Calculated properties

## a 6-layer stack of WS2 in AbA BcB CaC AbA BcB CaC stacking, sites lettered from the bottom, anions in capitals
r²SCAN+rVV10 results
remark: not checked against measurements
layer 5 contribution to the CBM (layers counted from the bottom): 0.00 %
layer 6 contribution to the CBM (layers counted from the bottom): 0.00 %

## AbA-BcB-CaC-AbA-BcB-CaC stacked 6-layer MoSe2, anion positions in capital letters, lowest atomic plane first
r²SCAN+rVV10 results
remark: not checked against measurements
layer 5 contribution to the CBM (layers counted from the bottom): 2 %
layer 6 contribution to the CBM (layers counted from the bottom): 0.00 %